Simulation summary

## BiNbO$_4$ (space group Cmc2$_1$, orthorhombic)
SCAN results
theoretical density: 7.09 g/cm³
experiment: BiNbO4 (phase not stated): density = 7.297 g/cm³ (from XRD lattice parameters)

## Nb$_3$Si (space group Cmcm, orthorhombic), non-spin-polarized
r²SCAN results
theoretical density: 7.43 g/cm³
atomization energy per atom: 6.44 eV/atom
N(E$_F$): 0.497 per eV per atom
experiment: Nb3Si (Ti3P type, P42/n): density = 7.52 g/cm³ (from lattice parameters)

## NiAs$_2$S$_4$ (space group Pnma, orthorhombic)
r2SCAN+rVV10 results
theoretical density: 4.16 g/cm³
decomposition energy ΔE$_d$ (compound minus competing phases): 37 meV atom⁻¹
atomization energy per atom: 3.59 eV/atom

## CrSnSeO4 (space group P-1)
r2SCAN+U+rVV10 results
theoretical density: 5.45 g/cm³
decomposition energy ΔE$_d$ (compound minus competing phases): 57 meV atom⁻¹

## Ru$_2$O$_3$ (space group C2/c, monoclinic)
r²SCAN results
theoretical density: 7.99 g/cm³
atomization energy per atom: 5.17 eV/atom
N(E$_F$): 0.105 per eV per atom

## Sr$_9$Ni$_2$Pd$_{19}$ (space group P$\bar{3}$m1, trigonal)
r²SCAN results
theoretical density: 8.26 g/cm³
decomposition energy ΔE$_d$ (compound minus competing phases): 34 meV atom⁻¹
atomization energy per atom: 4.01 eV/atom
N(E$_F$): 0.33 per eV per atom

## MgBe$_2$O$_3$ (space group P6$_1$, hexagonal)
r²SCAN results
theoretical density: 2.95 g/cm³
atomization energy per atom: 5.85 eV/atom

## Sc$_3$Al$_5$O$_{12}$ (space group Ia$\bar{3}$d, cubic)
r²SCAN results
theoretical density: 3.86 g/cm³
decomposition energy ΔE$_d$ (compound minus competing phases): 27 meV atom⁻¹
atomization energy per atom: 6.69 eV/atom

## GaGe3N5 (space group Pm), no spin
r²SCAN results
theoretical density: 5.47 g/cm³
atomization energy per atom: 4.46 eV/atom

## Ir$_2$WTe$_6$ (space group P$\bar{1}$, triclinic)
r2SCAN+rVV10 results
theoretical density: 9.42 g/cm³
decomposition energy ΔE$_d$ (compound minus competing phases): 35 meV atom⁻¹
atomization energy per atom: 4.52 eV/atom
N(E$_F$): 0.12 per eV per atom

## Ir2B (space group P21/m)
r²SCAN results
theoretical density: 17.68 g/cm³
atomization energy per atom: 7.02 eV/atom
N(E$_F$): 0.443 per eV per atom

## CuTi$_2$SbO$_6$ (space group Pbca, orthorhombic)
r2SCAN+rVV10 results
theoretical density: 5.47 g/cm³
decomposition energy ΔE$_d$ (compound minus competing phases): 75 meV atom⁻¹
atomization energy per atom: 5.81 eV/atom

## Na$_2$Mn(SO$_4$)$_2$ (space group C2/c, monoclinic)
r2SCAN+U results
theoretical density: 3.07 g/cm³
decomposition energy ΔE$_d$ (compound minus competing phases): 1 meV atom⁻¹

## LuSc$_3$Mo$_2$N$_6$ (space group C222, orthorhombic)
r²SCAN results
theoretical density: 7.28 g/cm³
decomposition energy ΔE$_d$ (compound minus competing phases): 47 meV atom⁻¹
atomization energy per atom: 6.29 eV/atom

## Mg$_2$Si$_2$Te$_5$S (space group P2, monoclinic)
r2SCAN+rVV10 results
theoretical density: 3.97 g/cm³
decomposition energy ΔE$_d$ (compound minus competing phases): 170 meV atom⁻¹
atomization energy per atom: 3.30 eV/atom

## SiO (space group P2221)
r²SCAN results
theoretical density: 2.33 g/cm³
decomposition energy ΔE$_d$ (compound minus competing phases): 100 meV atom⁻¹
atomization energy per atom: 5.92 eV/atom
experiment: SiO (phase not stated): density = 2.13 g/cm³